Computed values

## thermal ALD of Rh on Rh(111) from Rh(C2H4)2(acac), then O2, then NH3, doses: 10 Pa for 2 s then 100 Pa for 10 s then 100 Pa for 10 s, with 5 s purges, acac: acetylacetonate
a mean-field microkinetic model on optB88-vdW//rev-vdW-DF2 (worse than guessing on published processes) results
remark: this model missed its lab check; depends on steps whose barriers are unknown; the model has no sink for the precursor's carbon, so any that stays limits growth; self-limited growth
net Rh growth per cycle at 200 °C: 2.6 atoms/nm²
net Rh growth per cycle at 300 °C: 3.4 atoms/nm²
net Rh growth per cycle at 400 °C: 4.0 atoms/nm²